First-principles data

crystal	symmetry	functional	result
PrIr₂B₂	Fddd	r2SCAN	bulk modulus 202 GPa
CaIrInSn	Cmc2<sub>1</sub>, No. 36	r2SCAN	colour CIELAB (L*) 73; colour CIELAB (a*) 2; colour CIELAB (b*) 1; colour CIELAB (C*) 3
HfZrCS	P63mc	r2SCAN	width of hyperbolic range 0.00 eV; mean interband ε2 from 800 to 2500 nm 34
C<sub>5</sub>H<sub>7</sub>N<sub>5</sub>O<sub>2</sub>S	P2<sub>1</sub>/c, No. 14	r2SCAN+rVV10	electron density of states mass 25 m_e; effective density of conduction states at 300 K 3.1e+21 per cm³; distance to the next conduction band 0.00 eV; hole mass 32 m_e; hole density of states mass 14 m_e; effective density of valence states at 300 K 1.3e+21 per cm³
NbAuGa<sub>2</sub>	P4/mmm, No. 123	r2SCAN	interband ε2 (0.5 eV) 28; interband ε2 (0.75 eV) 17; interband ε2 (1 eV) 17; interband ε2 (1.25 eV) 14; interband ε2 (1.5 eV) 16; interband ε2 (2 eV) 17
Ag<sub>7</sub>AsS<sub>6</sub>	P2<sub>1</sub>3, No. 198	r2SCAN	mean Bader charge (Ag) 0.40 e; mean Bader charge (As) 1.17 e; mean Bader charge (S) -0.66 e
SbI5Cl6	P-1	r2SCAN+rVV10	distance to the next valence band 0.10 eV
Na<sub>3</sub>HF<sub>2</sub>	Immm, No. 71	r2SCAN	electron effective mass 0.73 m_e